DFT results

BiCdS2Cl, nanosheet by PBE → calculated E_gap 1.31 eV
BaSrCuO3 [Imm2] by PBEsol → maximum distance from O to its first-shell neighbors 2.016 Å